Computed values

HSE06@PBE run on Al2Ge2O7 (C2/c) finished: calculated minimum direct band gap = 5.604 eV
r2SCAN meta-GGA run on PtTa (Pmma), (0 0 1)-oriented surface, d_slab = 19.9 Å finished: nearest-neighbor distance averaged over all atoms = 2.766 angstrom, geometric slab thickness excluding atomic radii = 17.92 angstrom, minimum nearest-neighbour distance = 2.724 angstrom
r²SCAN+D3(BJ) run on Pt5Se7Te3 (Cm) finished: calculated Eg = 0.00 eV
MGGAC run on SiSn (I-4m2), Ge at the Sn position (next to 4 Sn), 20% Ge doping finished: electronic density of states near the Fermi level (within about 0.4 eV) = 0.011 states/eV per atom
PET-OMat-S (machine-learned potential) run on AuInCr4S8 (F-43m), neutral S vacancy (next to 3 Cr and 1 In), 28-atom cell, from the pure elements finished: E_f = 2.19 eV
DFT (PBEsol) run on Ni2B (dinickel boride) (I4/mcm), Na at the Ni position, substituted fraction x = 1/16 finished: electronic density of states near the Fermi level (within about 0.4 eV) = 0.608 states/eV per atom
r²SCAN0 run on hexagonal GST-147 (P-3m1), Ni at the Ge position, substituted fraction x = 1/4 finished: calculated largest Eg near the Fermi energy = 1.025 eV, calculated E_LUMO − E_HOMO = 1.025 eV, net μ_spin per cell = 2 Bohr magnetons, max. atomic spin moment ms = 1.530 Bohr magnetons; vs experiment: GeSb4Te7 (amorphous): optical gap = 0.5 eV (film, optical transmission)
r²SCAN+D3(BJ) run on YHBrI (R3m), two-dimensional crystal, 3L (remark: doubtful) finished: valence band maximum below the vacuum level = 6.57 eV
r2SCAN meta-GGA run on WVGe4 (P4/mmm), (1 1 0)-oriented surface, d_slab = 4.6 Å finished: nearest-neighbor distance averaged over all atoms = 2.611 angstrom, geometric slab thickness excluding atomic radii = 2.956 angstrom, minimum nearest-neighbour distance = 2.604 angstrom
HSE06+D3(BJ) run on tetradymite-type Sb2SeTe2, Ca at the Sb position, substituted fraction x = 1/14 (remark: doubtful) finished: substitutional energy = -3.11 eV
DFT (PBEsol) run on K2Ti2O5 (potassium dititanate) (C2/m), P at the O position (next to 1 Ti), substituted fraction x = 1/20 finished: substitutional energy = 5.90 eV
HSE06 hybrid DFT run on W2GeSi3 (Immm), (010) surface, 11.9 Å film finished: calculated Eg = 0.00 eV